## ZnSiP2 (P3m1), (11-20) surface, 9.5 Å film
PBE results
specific surface energy: 0.45 J/m²

## InGaNSb (P3m1, no. 156), (112̄0) facet, d_slab = 3.9 Å
RPBE+D3 results
remark: doubtful: it includes the strain energy of another functional's geometry
specific surface energy: 0.38 J/m²

## B4 magnesium oxide, (101̄0) facet, d_slab = 11.4 Å
LDA results
remark: doubtful: it includes the strain energy of another functional's geometry
specific surface energy: 1.49 J/m²
observed: MgO (Fm-3m): mean surface energy 1 J/m² (298 K, in vacuum or inert gas)

## W₆Mo (R3̄, no. 148), (112̄0) facet, d_slab = 6.0 Å
MACE-MPA-0 (machine-learned potential) results
specific surface energy: 3.46 J/m²